compound; symmetry; system; functional; remark; result
dissociative attachment process e + AsHCl₂ → H⁻ + AsCl₂ in the gas phase; -; -; ωB97M-V//ωB97X-D3(BJ); not checked against measurements; thermochemical threshold at 0 K 1.97 eV
titanium mononitride (TiN); Fm3̄m; V_Ti–O complex; r2SCAN+rVV10 on rescaled r2SCAN geometries; not checked against measurements; "base-10 logarithm of the number of vacancies per host atom needed to bind half of the oxygen atoms at 100 °C -12.5; base-10 logarithm of the number of vacancies per host atom needed to bind half of the oxygen atoms at 400 °C -7.4; base-10 logarithm of the number of vacancies per host atom needed to bind half of the oxygen atoms at 800 °C -5.1"
a free-standing (001) film of 2 cation layers cut from monoclinic (P21/c) ZrO2; -; with 2 H2O taken up on each face per 27 Å² cell; PBEsol on r2SCAN+rVV10 geometries; not checked against measurements; formation energy relative to monoclinic P21/c bulk and gas-phase H₂O at 0 K -113.5 meV per cation
Ga dopant on the Al sublattice at the (213̄0)-plane 180° domain wall in wurtzite AlN; -; IDB* model, kink interval 2½ cells, step mechanism: kink motion, charge: 0, wall area per defect: 82 Å²; r2SCAN on r2SCAN+rVV10 geometries; not checked against measurements; "easier-direction activation barrier for a domain-wall step across the defect 1.034 eV; barrier to the wall stepping through the defect in the less favorable direction 1.035 eV; maximum cumulative energy rise as the domain wall passes the defect, easier direction 1.143 eV; E_a for domain-wall motion past the defect (overall, hard direction) 1.143 eV; clean-wall barrier for an equal wall area 1.027 eV"
Cl-terminated Si(001)-2×1 (except at the reaction site); -; reaction Si3H8(g) → SiH(SiH3)2* + H* (dissociative adsorption) at the two atoms of one dimer (bare Si and bare Si), simulation box cross-sectional area: 2.36 nm2; r2SCAN+rVV10; this method missed its lab check on barriers; "activation energy from the adsorbed state 0.23 eV; transition-state energy relative to the separated reactants -0.53 eV; backward energy barrier 2.06 eV; effective barrier (largest climb from any state to a later one along the reaction path) 0.23 eV"
cell of 16 MgO formula units in the NaCl structure with 2 Sr substituting for Mg; -; one quasi-random cell, stress-free, space group Fmmm; DD-PBE0 on r2SCAN+rVV10 geometries; not checked against measurements; computed band-gap energy 6.99 eV
rutile-type TiO₂ with 1 Ga and 1 Sb substituted on the Ti sublattice per 8-formula-unit cell; -; Imm2 symmetry, lowest in energy of the configurations tested, zero-stress cell, axes as in ideal rutile (a ≤ b), single domain at constant strain and 0 K; PBEsol; "the same calculation in r2SCAN+rVV10 missed its lab check; a very soft mode makes the permittivity uncertain along one axis; the cell is polar, so this may be a frozen ferroelectric's response; undoped rutile TiO2 comes out much too soft"; "avg. static dielectric constant κ 213; a-axis static dielectric constant 228; static permittivity ε_b 228; ε_c(0) 182"
CN* → C* + N* on N-precovered Ru(0001) (5.9 N/nm²); -; slab area 1.02 × 10⁻¹⁴ cm² per cell; harmonic transition-state theory on RPBE//rev-vdW-DF2; -; "decadic logarithm of the forward rate coefficient in s⁻¹ at 200 °C -12.0; decadic logarithm of the forward rate coefficient in s⁻¹ at 300 °C -7.7; decadic logarithm of the forward rate coefficient in s⁻¹ at 400 °C -4.7; log10(k_rev/s⁻¹) at 300 °C, per site at unit coverages -1.7"
gas-phase dissociative electron attachment e⁻ + InH(NEt2) → InH⁻ + NEt2; -; -; B2GP-PLYP-D3(BJ)//ωB97X-D3(BJ); not checked against measurements; thermochemical threshold at 0 K 0.88 eV
rhombohedral LaAlO3; R-3c; vacancy of Al next to a vacancy of O, charge -1, atom: Al with 6 O at 1.82 to 1.92 Å, 3.8 Å from the defect; r2SCAN; -; "QTAIM atomic charge of Al in the ground state 2.51 e; Al Bader charge variation ΔQ with respect to the perfect lattice -0.01 e"
gaseous WO2Cl; -; name: chlorodioxotungsten; B2GP-PLYP-D3(BJ)//ωB97X-D3(BJ); not checked against measurements; "ionization energy without geometry relaxation 9.80 eV; ionization energy (adiabatic) 9.27 eV; electron affinity (vertical) 2.31 eV; electron affinity (adiabatic) 2.52 eV; negative-ion vertical detachment energy 2.60 eV"
zinc-blende boron monoarsenide; -; interstitial O atom (Oᵢ), chemical potentials referenced to the elemental phases; r2SCAN with HSE06 band edges; "a lower state may be missing; not checked against measurements"; "formation energy (E_F = E_g/2) -0.18 eV; thermodynamically stable charge state at E_F = E_VBM + E_g/2 0.00 e"
Sc- and Nb-codoped o-HfO₂ (Pca2₁), Sc at 3.12% and Nb at 3.12% of the cation sublattice; -; zero stress, single Hf₃₀ScNbO₆₄ SQS, homogeneous polarization switching via Pbcm, O ions crossing the cation planes; r2SCAN+rVV10; not checked against measurements; "ΔE_sw (switching barrier) 164.0 meV per formula unit; energy offset of the reversed-polarization state from the starting state, without dopant migration 0.0 meV per formula unit; spontaneous polarisation along c, taken as half the switched charge 68.3 μC/cm²"
gaseous Bi(SiH3)2⁻; -; singlet, anion of: bis(silyl)bismuth; ωB97X-D3(BJ); -; zero-point energy E_ZP 1.324 eV
gas-phase reaction Sn(tfac)2 → Sn(tfac) + tfac; -; tfac: trifluoroacetylacetonato; a collision-limit estimate on PBE0-D3(BJ); not checked against measurements; "upper-bound log10 k(p→∞) at 200 °C, with k in s⁻¹ -17.6; upper-bound log10 k(p→∞) at 300 °C, with k in s⁻¹ -10.8; upper-bound log10 k(p→∞) at 400 °C, with k in s⁻¹ -6.0"
BH₂OC(CH₃)(CHC(CH₃)(O)) on Mo(111); -; -; r2SCAN+rVV10//rev-vdW-DF2; the same calculation in rev-vdW-DF2 missed its lab check; "adsorption energy ΔE_ads (exothermic negative) -3.48 eV; formation energy relative to BH₃(g), H₂O(g), CH₄(g) and H₂(g) 0.77 eV"